Calculated properties

We ran r²SCAN on an O atom (bonded to 1 In and 2 Zn; 3.99 Å from the defect) at interstitial H (charge -1; as H on metal; nearest metals Ga at 1.6 Å, Ga at 3.3 Å, Zn at 3.5 Å, Zn at 3.5 Å and Ga at 3.6 Å) in reduced-density amorphous InGaZnO₄ (ρ = 4.75 g cm⁻³) (remark: not checked against measurements; a learned potential made the glass; usually not the lowest form at this charge; includes a lasting rearrangement of the glass; without the cell's charged background, about 0.2 eV higher per unit of positive charge; with the core hole its sign may differ) and found that its O 1s binding energy shift without final-state effects, relative to the O average in the defect-free film is -0.56 eV and its O 1s binding energy shift in the initial-state approximation, relative to the same atom without the defect is 0.03 eV.